Simulation summary

* amorphous InGaZnO4, O atom (neighbours Ga at 1.87 Å (which has 4 O), Ga at 1.92 Å (5 O), In at 2.09 Å (5 O); 2.91 Å from the defect) at an O vacancy (charge 0; the missing O was bonded to 2 In and 1 Ga; nearest metals In at 1.4 Å, Ga at 1.7 Å, In at 2.2 Å, Ga at 3.7 Å and Ga at 3.7 Å): HSE06 on r2SCAN geometries (remark: such values missed their lab check; a learned potential made the glass) quadrupole coupling C_Q of ¹⁷O 4.52 MHz, field-gradient asymmetry η 0.20